Computed values

Calculations on a free-standing HfO2 slab (parent phase: monoclinic P21/c, orientation: (-111), cation layers: 2) (after adsorption of 4 H2O per 44 Å² on each of the two surfaces) with HSE06 on r2SCAN+rVV10 geometries (remark: not checked against measurements; some molecules are loosely bound and turn easily; sensitive to the arrangement of H; the k-mesh can miss a band edge) yield an electron affinity from the bulk CBM, averaged over both surfaces of 0.42 eV.